Calculated properties

DFT-r2SCAN predicts that monoclinic TaNbW₂S₇O in Cm, monoclinic has a mean separation ⟨d⟩ between oxygen and its 3 closest neighbors of 2.072 Å and a mean separation ⟨d⟩ between sulfur and its 3 closest neighbors of 2.439 Å. DFT-r2SCAN gives HfSnSO3 in Cm a mean separation ⟨d⟩ between oxygen and its 3 closest neighbors of 2.114 Å and a mean separation ⟨d⟩ between sulfur and its 3 closest neighbors of 2.495 Å. rev-vdW-DF2 predicts that monoclinic Mo₄O₂Se₃Te₃ in Pm, monoclinic has a mean separation ⟨d⟩ between oxygen and its 3 closest neighbors of 2.112 Å. DFT-PBEsol gives monoclinic ZrTi₃S₄O₄ in Cm, monoclinic a mean separation ⟨d⟩ between oxygen and its 3 closest neighbors of 2.094 Å and a mean separation ⟨d⟩ between sulfur and its 3 closest neighbors of 2.481 Å.